Simulation summary

## alpha-alumina, Mg dopant on an Al site paired with a F dopant on an O site
HSE06 results
magnetic moment (q = +1): 1 Bohr magnetons
magnetic moment (q = 0): 0 Bohr magnetons
magnetic moment (q = -2): 0 Bohr magnetons